{"formula": "Ni₂In₃", "sg": "#164", "xc": "PBEsol", "D(E) averaged from about 0.2 eV below to about 0.2 eV above EF [states/eV per atom]": 0.350, "direction-averaged Drude plasma frequency [eV]": 5.160, "bare in-plane plasma frequency ωp,ab [eV]": 5.520, "Drude plasma energy ħω_p along the c axis [eV]": 4.351, "orientation-averaged ρλ product [10⁻¹⁶ Ω m²]": 14.14, "product of resistivity and electron mean free path in the ab plane [10⁻¹⁶ Ω m²]": 12.59}
{"formula": "Al2PAs", "sg": "P3m1", "case": "+1.2% biaxial strain in the (0001) plane", "xc": "PET-OMAD-S (machine-learned potential)", "volume per atom [Å³ per atom]": 22.0}
{"formula": "geikielite (magnesium titanate)", "case": "-3% uniaxial strain along [0001]", "xc": "PET-MAD-S 1.6 (machine-learned potential)", "energy relative to the unstrained structure [meV/atom]": 7.183, "uniaxial stress σ (positive in tension) [GPa]": -7.562}
{"formula": "A15 vanadium-gallium", "case": "-3% biaxial strain in the (001) plane", "xc": "PBEsol", "remark": "without LO-TO splitting", "top zone-centre optical mode [1/cm]": 287}
{"formula": "InAlTe₃", "sg": "#161", "xc": "PET-OMAD-S (machine-learned potential)", "elastic stiffness constant C44 [GPa]": 10.63, "Poisson's ratio νH in the Hill approximation": 0.369, "polycrystalline P-wave velocity [km s⁻¹]": 3.420, "shear sound speed (polycrystalline) [km s⁻¹]": 1.558, "ΘD (elastic) [K]": 170.3}
{"formula": "Sc₂GeTe", "sg": "#194", "case": "+3.6% uniaxial strain along [11-20]", "xc": "r2SCAN", "lowest Γ-point phonon frequency excluding acoustic modes (imaginary reported as negative) [1/cm]": 74.40}
{"formula": "La₂Ru₂GeSi", "sg": "#99", "xc": "PBEsol", "product of resistivity and electron mean free path in the ab plane [10⁻¹⁶ Ω m²]": 17.10, "c-axis resistivity scaling figure of merit (ρ0λ) [10⁻¹⁶ Ω m²]": 12.41, "Poisson's ratio νH in the Hill approximation": 0.284, "polycrystalline P-wave velocity [km s⁻¹]": 4.176, "shear sound speed (polycrystalline) [km s⁻¹]": 2.291, "ΘD (elastic) [K]": 275.3}
{"formula": "Cs₂LiInI₄", "sg": "#10", "xc": "mBEEF", "remark": "doubtful: it relaxed to a cell whose proportions differ from the given one's by over 8%", "enthalpy of formation [eV atom⁻¹]": -1.35}
{"formula": "Ca₂AuSb", "sg": "#225", "case": "on the lattice of Sr2AuSb", "xc": "HSE06", "calculated band-gap energy [eV]": 0.26}
{"formula": "In₂Al₄P₃As₃", "sg": "#156", "xc": "r2SCAN", "enthalpy of formation [eV atom⁻¹]": -0.56}
{"formula": "InGa₂N₂As", "sg": "#44", "xc": "MACE-MPA-0 (machine-learned potential)", "remark": "doubtful: it relaxed to a cell whose proportions differ from the given one's by over 8%", "ΘD (elastic) [K]": 272.0}
{"formula": "PtPd", "sg": "#59", "xc": "r2SCAN", "resistivity ρ at 300 K [μΩ-cm]": 11.9}
{"formula": "NbCo", "sg": "#10", "xc": "HISS", "D(E) averaged from about 0.2 eV below to about 0.2 eV above EF [states/eV per atom]": 0.605}
{"formula": "Zr6WPt", "sg": "I4/mmm", "case": "at 4.5 GPa", "xc": "PBEsol", "volume per atom [Å³ per atom]": 19.3}
{"formula": "Li₄OBr₂", "sg": "#139", "xc": "r2SCAN", "enthalpy of formation [eV atom⁻¹]": -1.89}
{"formula": "ScZrSnC", "sg": "P-3m1", "xc": "PBEsol", "remark": "without LO-TO splitting", "top zone-centre optical mode [1/cm]": 571}